r2SCAN gives rhombohedral Cd₄HgSe₂Te₃ (R3m, #160) (remark: without LO-TO splitting) a highest phonon wavenumber at q = 0 (without LO–TO splitting) of 184 1/cm.